Simulation summary

Crystal	Symmetry	System	Method	Remark	Principal ²⁹Si hyperfine value (smallest in size) [MHz]	Principal ²⁹Si hyperfine value (middle in size) [MHz]	Principal ²⁹Si hyperfine value (largest in size) [MHz]
diamond cubic Si	Fd-3m	interstitial Ta, charge +1, spin 1, about C3v symmetry, nucleus: Si with 4 Si at 2.34 to 2.35 Å, 4.54 Å from the atom with the most spin, mean of 6 alike	HSE06 hybrid DFT	the ground state is unsure; sensitive to the k-mesh; the isotropic part lacks core polarization	-5.07	-5.11	-5.51
4H-silicon carbide	P63mc	Ti_i defect, 4H polytype, charge +2, spin 1, about C3v symmetry, nucleus: Si with 4 C at 1.84 to 1.97 Å and 1 Ti at 2.52 Å, 2.52 Å from the atom with the most spin, mean of 3 alike	HSE06 hybrid DFT	the isotropic part lacks core polarization	8.82	9.03	9.76